First-principles data

Within rev-vdW-DF2, the reaction RuCp2* → Ru(Cp)* + (Cp)* on Ru(10-15) precovered with 1.8 (Cp) per nm² (1.69 nm² cell) is found to have a ν‡ (magnitude of the imaginary frequency, fixed slab) of 45 cm^-1, a net QTAIM charge on the adsorbate in the transition state of -0.51 e and a ZPE correction to the forward barrier of 0.02 eV.
the reaction CH2C(C)CH* → CH2CC* + CH* on Al-terminated RuAl(100) precovered with 1.9 tmm per nm² (1.07 nm² cell, tmm: trimethylenemethane) was studied in rev-vdW-DF2 (remark: the barrier may be far too high, as the path may not begin at the reactant's lowest pose), where its ν‡ (magnitude of the imaginary frequency, fixed slab) equals 211 cm^-1.
the ALD surface step MoO₂F₂* + B* → MoO₂F* + BF* on Mo(110) with 23.2 nm⁻² of preadsorbed B (A = 1.12 nm²) was studied in rev-vdW-DF2, where its ν‡ (magnitude of the imaginary frequency, fixed slab) equals 297 cm^-1 and its net QTAIM charge on the adsorbate in the transition state equals -0.53 e.